First-principles data

| Formula | Symmetry | System | Theory | Remark | Result |
|---|---|---|---|---|---|
| CoCuLa₂O₆ | R-3 | neutral oxygen interstitial (Oᵢ), 40-atom cell, chemical potentials of the pure elements | r²SCAN | doubtful: the cells may be in different spin or electronic states, so their differences needn't come from the stated change | defect formation energy 1.72 eV |
| Ir₃LaMg₃Y₂ | Amm2 | (010) facet, t_film = 18.8 Å | HSE12 | - | electron work function 2.93 eV |